Computed values

| formula | case | theory | remark | result |
|---|---|---|---|---|
| amorphous Ta2O5 | reaction Ta-O + H2O → Ta-OH + H-O of one molecule with one Ta-O bond, at one 1.92 Å bond picked for a low product, with the attacked Ta bonded to 6 O, and the leaving O to 2 Ta at an angle of 143° to the bond | transition-state theory on r²SCAN+rVV10 | not checked against measurements; a learned potential made the glass; other bonds change too; the search is unsure in glasses with a metal; includes the molecule's move from another atom, where it may react more easily; the attacked bond doesn't fully break; no tunnelling or back reaction | log₁₀ k (k in s⁻¹, from the reactant complex, 400 °C) 4.3; log₁₀ k (k in s⁻¹, from the reactant complex, 900 °C) 8.0 |
| gas-phase reaction between IrH(CO)$_{4}$ and SiH$_{2}$ yielding the insertion product Ir(SiH$_{3}$)(CO)$_{4}$ | - | ωB97X-D3(BJ) | - | length of the reacting Ir–H bond in the first reactant 1.62 Å; Mayer bond order of the first reactant's reacting iridium–hydrogen bond 0.76; Hirshfeld charge of Ir in the first reactant -0.02 e |
| non-crystalline In–Ga–Zn oxide with [In]:[Ga]:[Zn] = 3:1:2 | Zn atom (bonded to 4 O; 2.43 Å from the defect) at interstitial H (charge -1; as a hydroxyl; nearest metals Zn at 2.4 Å, Zn at 2.4 Å, In at 2.6 Å, In at 2.7 Å and In at 2.9 Å) | LAK on r²SCAN geometries | such values missed their lab check; a learned potential made the glass; the structure isn't a minimum in HSE06; it may ionize in a larger cell; metals trap two of the electrons, and in HSE06 such forms are almost never as stable as charge +1; includes a lasting rearrangement of the glass | ⁶⁷Zn quadrupolar coupling constant C_Q 27.5 MHz |
| MoO$_{2}$ on the (321) surface of molybdenum | - | detailed balance with unit sticking on rev-vdW-DF2 | this method missed its lab check on binding energies | base-10 logarithm of the desorption rate constant in s⁻¹ at 200 °C -62.5; base-10 logarithm of the desorption rate constant in s⁻¹ at 300 °C -48.3; base-10 logarithm of the desorption rate constant in s⁻¹ at 400 °C -38.4 |